{"compound": "(Ca, Hf)-codoped w-AlN with Ca on 8.33% and Hf on 8.33% of cation sites", "system": "film orientation (0001), +1% biaxial strain, Al₄₀Ca₄Hf₄N₄₈ simulation cell, one quasi-random structure", "method": "PBEsol", "remark": "the same calculation in r2SCAN+rVV10 missed its lab check", "ion-clamped dielectric constant perpendicular to c": 5.03, "high-frequency dielectric constant parallel to the c axis": 5.31}
{"compound": "TiI₄ on the Si-terminated (111) surface of C54-phase TiSi₂", "method": "r²SCAN+rVV10//rev-vdW-DF2", "remark": "the same calculation in rev-vdW-DF2 missed its lab check; some starts fell apart, so it may be short-lived", "energy of adsorption (negative = exothermic) [eV]": -1.43, "formation energy relative to Ti(s), HI(g) and H₂(g) [eV]": -6.20}
{"compound": "gaseous MgH(OH)⁻", "system": "doublet, anion of: hydrido(hydroxo)magnesium", "method": "ωB97X-D3(BJ)", "ω_harm (mode 1 of 6, numbered by increasing wavenumber) [1/cm]": 333, "ω_harm (mode 2 of 6, numbered by increasing wavenumber) [1/cm]": 376, "ω_harm (mode 3 of 6, numbered by increasing wavenumber) [1/cm]": 496, "ω_harm (mode 4 of 6, numbered by increasing wavenumber) [1/cm]": 609, "ω_harm (mode 5 of 6, numbered by increasing wavenumber) [1/cm]": 1360, "ω_harm (mode 6 of 6, numbered by increasing wavenumber) [1/cm]": 3937}
{"compound": "ZrO₂:Sb (Pca2₁, 18.8% cation-site substitution, 4.69% of O sites vacant for charge balance)", "system": "σ = 0, single SQS configuration, Zr₂₆Sb₆O₆₁", "method": "r2SCAN", "orientationally averaged static dielectric constant, clamped cell": 27.6, "static dielectric tensor component ε_11 at fixed strain, with 1 along the long axis a": 24.2, "constant-strain static dielectric constant, b-axis component": 29.4, "static dielectric constant parallel to the polarization axis c at constant strain": 29.4}
{"compound": "β-Si3N4(0001) with 6.0 NH2 and 6.0 NH per nm²", "system": "reaction N-AlMe2* + NH3 → N-AlMe(NH2)* + CH4 (co-reactant's ligand exchange; following N-H* + AlMe3 → N-AlMe2* + CH4; the grafted Al is bonded to one N and two NH2 of the surface), 1.50 nm² cell", "method": "RPBE//r²SCAN+rVV10", "remark": "r2SCAN+rVV10 missed its lab check on barriers", "E_a from the adsorbed state [eV]": 1.76, "ΔE‡ measured from the infinitely separated reactants [eV]": 1.70, "E_a,rev (from adsorbed products) [eV]": 2.47}
{"compound": "SiOH on Mo(111)", "method": "rev-vdW-DF2", "d_min(O–Mo), adsorbate O to surface Mo [Å]": 2.24, "d_min(Si–Mo), adsorbate Si to surface Mo [Å]": 2.52, "oxygen–hydrogen bond length in the adsorbate [Å]": 0.98, "oxygen–silicon bond length in the adsorbate [Å]": 1.82}
{"compound": "OH/Ta(110), clean surface", "system": "coverage 0.81 per nm², reacted: split into O (on Ta) and H (on Ta), 1 O-H bond opened", "method": "vdW-DF2", "remark": "the same calculation in r2SCAN+rVV10 missed its lab check; other products may be lower", "reactive chemisorption energy, gas-phase reference (negative = exothermic) [eV]": -6.25}
{"compound": "added Pb atom in a-Al₂O₃", "system": "charge state +2, averaged over cells", "method": "r2SCAN", "remark": "a learned potential made the glass", "Bader charge of lead (Pb) at the beginning of the diffusion hop [e]": 1.38, "net spin moment at the initial site of the migration path [μB]": 0, "Pb nearest-neighbor distance before migration [Å]": 2.25, "strain energy of the glass in the initial state of migration [eV]": 2.57}
{"compound": "Rh(111) (clean surface)", "system": "surface Rh atom (bonded to 9 Rh, and to Mo of the adsorbate; 0.1 Å above the adsorbate-free surface's top heavy atom) beside the adsorbed product of the step MoF6 → MoF5* + F*, surface coverage 1.01 nm⁻²", "method": "r²SCAN ΔSCF on r²SCAN+rVV10 geometries", "remark": "its lab check passed, but had no case like this; the product may have lower forms", "Rh 3d5/2 core-electron binding energy (CEBE) from E_F on a scale anchored to one measured line [eV]": 307.67, "Rh 3d5/2 binding energy shift relative to the substrate peak [eV]": 0.45, "ΔBE_initial(Rh 3d5/2) vs. substrate peak [eV]": 0.07, "core-hole screening contribution to the Rh 3d5/2 BE shift relative to the substrate signal [eV]": 0.38}
{"compound": "the Ru adatom on Al/Ru-terminated Os2Al3-type Ru2Al3(110)", "system": "ideal cut", "method": "r²SCAN + transition-state theory with r²SCAN vibrations", "remark": "this method missed its lab check on pure metals' adatoms; its lowest form is Ru on Al's site plus Al adatom; uses lower magnetic states in which it wasn't relaxed; this ideal face wouldn't be stable in equilibrium", "log₁₀(D_⊥ / cm² s⁻¹) of the defect at 300 °C, perpendicular to [1̄10]": -13.5, "log10 of the surface-layer thickness–diffusivity product for mass transport (δD, cm^3 s^-1), 100 °C, across [1̄10], at exact stoichiometry": -49.1, "log10 of the surface-layer thickness–diffusivity product for mass transport (δD, cm^3 s^-1), 300 °C, across [1̄10], at exact stoichiometry": -35.3, "log10 of the surface-layer thickness–diffusivity product for mass transport (δD, cm^3 s^-1), 400 °C, across [1̄10], at exact stoichiometry": -31.4}
{"compound": "gas-phase dissociative ionization e⁻ + InH(OMe)2 → In(OMe)2⁺ + H + 2 e⁻", "method": "B2GP-PLYP-D3(BJ)//ωB97X-D3(BJ)", "remark": "not checked against measurements", "thermochemical threshold at 0 K [eV]": 10.15}
{"compound": "Ga-adatom-stabilized clean GaN(0001̄)-(2×2) surface", "system": "reaction CH4(g) → CH3* + H* (dissociative adsorption; CH3 goes to the Ga adatom and H to the N rest atom) at an adatom and the nearest rest atom (bare Ga and bare N), in-plane supercell area 1.05 nm²", "method": "r²SCAN+rVV10", "new C-Ga bond length in the product [Å]": 1.94, "new H-N bond length in the product [Å]": 1.02}
{"compound": "two-atom system of uncharged Ru and Ir in free space", "system": "lowest state found, E(AB) − E(A) − E(B)", "method": "scalar-relativistic CCSD(T)", "remark": "not checked against measurements; lacks spin-orbit coupling, which matters here", "energy relative to the separated atoms at R = 1.8 Å [eV]": 0.029}
{"compound": "unmodified tungsten (110)", "system": "ordered monolayer of the alcohol C12H26O (R-OH → RO* + ½ H2, R = dodecyl)", "method": "rev-vdW-DF2", "remark": "this kind of calculation missed its lab check", "packing density with the lowest energy per molecule among 3.54, 4.04 and 4.72 [molecules/nm²]": 3.54}
{"compound": "non-crystalline In-Ga oxide of metal composition In:Ga = 1:2", "system": "Ga atom (bonded to 4 O; to 5 O without the defect; 2.25 Å from the defect) at an O vacancy holding one H (charge -1; as H on metal; the missing O was bonded to 4 Ga; nearest metals Ga at 1.7 Å, Ga at 2.0 Å, Ga at 2.2 Å, Ga at 2.2 Å and Ga at 3.3 Å)", "method": "LAK on r²SCAN geometries", "remark": "such values missed their lab check; a learned potential made the glass; it may ionize in a larger cell; metals trap two of the electrons, and in HSE06 such forms are almost never as stable as charge +1", "gallium-71 quadrupolar coupling C_Q [MHz]": 19.6}
{"compound": "La7Pd3", "space_group": "P63mc", "system": "r2SCAN structure", "method": "PBEsol + Boltzmann transport with a constant mean free path", "remark": "the same calculation in r2SCAN missed its lab check", "initial slope dρ_H/dB of the ordinary Hall resistivity for B ∥ a at 295 K (negative if electron-like) [×10⁻¹⁰ m³/C]": 2.99, "ordinary weak-field Hall coefficient at 295 K with the field along the c axis (negative for electron-like carriers) [×10⁻¹⁰ m³/C]": -13.8, "ordinary Hall effect (OHE) coefficient averaged over orientations at 295 K (weak field, negative for electrons) [×10⁻¹⁰ m³/C]": -2.61}
{"compound": "In-Ga-Zn oxide (amorphous, 5:1:3 metal atomic ratio)", "system": "O atom (bonded to 1 In and 2 Ga; to 1 In, 2 Ga and 1 Zn without the defect; 2.67 Å from the defect) at an O vacancy (charge +2; the missing O was bonded to 3 In and 1 Zn; nearest metals In at 2.3 Å, In at 2.3 Å, Zn at 2.6 Å, In at 2.6 Å and In at 3.7 Å)", "method": "r2SCAN", "remark": "such values missed their lab check; a learned potential made the glass", "nuclear quadrupole coupling constant C_Q of ¹⁷O [MHz]": 4.51, "η (EFG)": 0.37}
{"compound": "cobalt", "space_group": "P6₃/mmc, no. 194", "system": "freestanding nanowire (growth direction [21̄1̄0], diameter 0.61 nm), 7 atoms per period", "method": "r²SCAN on rescaled PBEsol geometries", "density of states at the Fermi level [states/(eV atom)]": 0.915}
{"compound": "oxygen vacancy in amorphous In–Ga–Zn–O (In:Ga:Zn = 4:2:3)", "system": "23 sampled electron trap sites, E_F at the CBM", "method": "HSE06", "remark": "a learned potential made the glass; not checked against measurements", "fraction of sites where charge state +2 has the lowest formation energy [%]": 70, "fraction of sites where charge state 0 has the lowest formation energy [%]": 30}
{"compound": "post-reaction complex of the ligand exchange NbI₅ + AlCl₃ → NbClI₄ + AlCl₂I in the gas phase", "system": "spin-zero state", "method": "r²SCAN-D4//ωB97X-D3(BJ)", "remark": "not checked against measurements", "relative enthalpy at 298 K (vs. separated reactants) [kJ mol⁻¹]": -85.4}
{"compound": "substrate-free ZrO₂ film with a thickness of 8 cation layers, cut parallel to the (001) plane of the polar Pca21 crystal", "system": "polar axis along c, clean surfaces, labeled by the as-cut polarization", "method": "r²SCAN+rVV10", "remark": "not checked against measurements", "parent-crystal ΔE vs. bulk monoclinic (P21/c) [meV per cation]": 34.8}
{"compound": "GeI₄ on α-cristobalite SiO₂(101) with 4.9 single silanols per nm²", "system": "adsorbed as the whole molecule, 0.61 per square nanometre", "method": "HSE06-D3//r²SCAN+rVV10", "remark": "the same calculation in r2SCAN+rVV10 missed its lab check", "adsorption energy, defined as E(adsorbate/surface) − E(surface) − E(free adsorbate) [eV]": -0.91}
{"compound": "the fcc Cu(001) / fcc Ir(001) junction", "system": "listed from the bottom up, matched at 10:9 surface cells, strained by up to 1%, each crystal's close-packed rows turned from the last one's by 18°", "method": "PBEsol + Landauer transport", "remark": "the same calculation in r2SCAN missed its lab check; an idealized interface", "areal resistance [fΩ m²]": 0.841, "mean electron reflection probability for incidence from the lower Cu [%]": 40.9, "electron reflection coefficient R (mean), top Ir side incidence [%]": 68.8, "conductance per area from the Landauer formula [×10¹⁵ S/m²]": 0.6515}
{"compound": "Cu₂O(100) with a bridging OH density of 5.6 nm⁻², as a model of the native oxide on Cu", "system": "reaction O-H* + Ru(EtCp)(NC4H4) → O-Ru(EtCp)* + pyrrole (Ru(EtCp)(NC4H4) = (ethylcyclopentadienyl)(pyrrolyl)ruthenium), in-plane cell area 1.43 nm², pressure of the gas 10 Pa", "method": "transition-state theory on HSE06-D3(BJ)//r²SCAN+rVV10", "remark": "r2SCAN+rVV10 missed its lab check on sticking probabilities; a higher saddle may lie on the way", "log10 of the site-normalised net rate (s⁻¹) at 150 °C, parallel reactions not considered": -6.4, "log10 of the site-normalised net rate (s⁻¹) at 250 °C, parallel reactions not considered": -5.1, "log10 of the site-normalised net rate (s⁻¹) at 350 °C, parallel reactions not considered": -4.5, "log10 of the site-normalised net rate (s⁻¹) at 450 °C, parallel reactions not considered": -4.0}
{"compound": "organosilicate glass (SiCOH) with one methyl group to three Si (modelled as Si30C10O55H30)", "system": "one CH4 molecule, at one cell's lowest site, centred 3.06 Å from the nearest atom of the undisturbed glass, closest contact H to H 2.83 Å", "method": "r²SCAN+rVV10", "remark": "not checked against measurements; the glass is a bond-switching model", "incorporation energy E_inc (free-gas reference, negative means bound) [eV]": -0.30, "change in zero-point energy on dissolution [eV]": 0.03}
{"compound": "vacant O site with 2 N occupying 2 adjacent O sites, near the amorphous HfO₂/amorphous InGa₃Zn₂O₈ interface", "system": "0.7 Å from interface 1 on the amorphous InGa₃Zn₂O₈ side", "method": "r2SCAN", "remark": "one site in one model; a metastable level in HSE06; the glass itself may hold the carrier; the defect moves or rebonds away from this site; includes a wider rearrangement of the stack; the same calculation in HSE06 missed its lab check", "+2/+1 trap level above the valence band edge of amorphous InGa₃Zn₂O₈ [eV]": 1.41, "+1/0 trap level above the valence band edge of amorphous InGa₃Zn₂O₈ [eV]": 1.18}
{"compound": "wurtzite AlN with Ca on 8.33% of the cation sites and Si on 8.33% of the cation sites", "system": "(0001) film at +2% biaxial strain, one quasi-random Al40Ca4Si4N48 cell, single domain", "method": "LDA", "remark": "not checked against measurements", "stress-form piezoelectric constant (e33) [C/m²]": 2.08, "stress-form piezoelectric constant (e31) [C/m²]": -0.51, "stress-form piezoelectric constant (e15) [C/m²]": -0.27, "e31,f [C/m²]": -1.38}
{"compound": "S-adsorbed Al(110) (θ = 1.1 S/nm², initially adsorbate-free surface)", "system": "reaction S(g) → S(surface), 0.90 nm² slab cell", "method": "RPBE//r²SCAN+rVV10", "remark": "r2SCAN+rVV10 missed its lab check", "mean ΔE_rxn from zero up to this coverage [eV]": -4.49}
{"compound": "lithium niobate", "space_group": "R3c, no. 161", "system": "isostructural with LiNbO₃, stretched biaxially to equal strains in the (0001) plane, thickness free to change", "method": "RPBE", "remark": "past the first instability in r2SCAN", "mean in-plane true stress σ_∥ (biaxial ε = 6%) [GPa]": 7.02, "mean in-plane true stress σ_∥ (biaxial ε = 8%) [GPa]": 7.14, "mean in-plane true stress σ_∥ (biaxial ε = 9%) [GPa]": 6.98, "mean in-plane true stress σ_∥ (biaxial ε = 10%) [GPa]": 7.04, "mean in-plane true stress σ_∥ (biaxial ε = 12%) [GPa]": 10.3}
{"compound": "diamond cubic silicon", "system": "interstitial nitrogen atom complexed with an interstitial nitrogen atom (Nᵢ–Nᵢ), charge 0, C2h symmetry, atom: one of the defect's two N, with 3 Si as neighbours", "method": "r2SCAN", "highest single-atom vibrational wavenumber with all other atoms frozen [1/cm]": 959, "middle principal Einstein frequency of the atom with the rest of the lattice held fixed [1/cm]": 656, "lowest principal Einstein frequency of the atom with the rest of the lattice held fixed [1/cm]": 293}
{"compound": "gas-phase ion-pair formation e⁻ + GeCl3(OtBu) → GeCl2(OtBu)⁺ + Cl⁻ + e⁻", "method": "ωB97M-V//ωB97X-D3(BJ)", "remark": "not checked against measurements", "thermochemical threshold at 0 K [eV]": 7.98}
{"compound": "aqueous cleavage of the Sb-O bond of Sb(OH)2-OSb(OH)2 (a cluster model of the native oxide of a III-V compound of Sb) by H3PO4", "system": "3 additional explicit H₂O, etchant at 1 mol L⁻¹, associative reaction path", "method": "ωB97M-V/C-PCM//B3LYP-D4", "remark": "this method missed its lab check", "activation free energy at 25 °C (largest rise from the reactants or any earlier minimum) [kJ mol⁻¹]": 40.4, "lg(k/s⁻¹) per bond from Eyring theory at 25 °C and c(etchant) = 1 mol/L": 5.7}